Task: estimate the DFT-r2SCAN result for a two-dimensional (2D) nanosheet of As5P (remark: doubtful: it relaxed to a cell whose proportions differ from the given one's by over 8%; without LO-TO splitting).
Answer: highest optical phonon frequency at Γ 373 cm-1

Q: What does DFT-PBEsol give for Bi2Ir2O7 [Fd-3m]?
A: The volume per atom is 12.5 Å³ per atom.

Q: What does HSEsol give for C14H16As2S6 [P-1, #2] (under 4 GPa)?
A: The calculated minimum vertical band gap is 1.187 eV.

Task: estimate the DFT (LDA) result for FeSn [P6/mmm, #191] (with the lattice vectors of FeGe).
Answer: calculated band gap 0.00 eV